Calculations on Co3Ge2Si [P1] with DFT (r2SCAN) yield a density of 8.42 g/cm³, an E_hull (compound itself excluded from the hull) of 79 meV/atom, a cohesive energy of the solid of 4.58 eV atom⁻¹ and a DOS at EF of 0.20 per eV per atom.
With hybrid DFT (HSE06), we obtain for PbHo2Te4 [P2/m] (remark: 4f levels left out) a calculated electronic band gap of 1.74 eV.
With DFT (r2SCAN), we obtain for Ru3Pt [Pm-3m] a density of 14.87 g/cm³, an E_hull (compound itself excluded from the hull) of 82 meV/atom, a cohesive energy of the solid of 6.08 eV atom⁻¹ and a DOS at EF of 1.09 per eV per atom.
With DFT (r2SCAN), we obtain for Na2ZrTeO6 [R-3] a density of 4.99 g/cm³, an E_hull (compound itself excluded from the hull) of -29 meV/atom and a cohesive energy of the solid of 4.96 eV atom⁻¹.